zinc-blende GaAs (space group F-43m), P on Ga's site, charge +1, Td symmetry by HSE06 at r²SCAN's lattice (remark: the cell may be too small) -> mean bond length d_P–As from the defect P to its 4 nearest As atoms (64-atom host supercell, 1×1×1 k-mesh) 2.436 Å